Computed values

- wurtzite AlN (P6<sub>3</sub>mc, #186), S replacing N complexed with Hf replacing Al, charge 0, spin 1, about C3v symmetry, nucleus: Al with 4 N at 1.89 to 1.93 Å, 4.39 Å from the atom with the most spin: PBEsol on HSE06 geometries (remark: the isotropic part lacks core polarization) isotropic ²⁷Al hyperfine coupling a -1.15 MHz, axial ²⁷Al hyperfine coupling b (A∥ = a + 2b) -0.14 MHz